First-principles data

When an O atom (bonded to 1 In, 1 Ga and 2 Zn; 3.52 Å from the defect) at interstitial H (charge -1; as a hydroxyl; nearest metals Ga at 2.4 Å, In at 2.6 Å, Ga at 2.7 Å, Zn at 2.8 Å and In at 3.3 Å) in amorphous-phase InGaZnO4 is calculated with LAK on r2SCAN geometries (remark: such values missed their lab check; a learned potential made the glass; it may ionize in a larger cell; metals trap two of the electrons, and in HSE06 such forms are almost never as stable as charge +1), the quadrupole coupling C_Q of ¹⁷O is -1.97 MHz.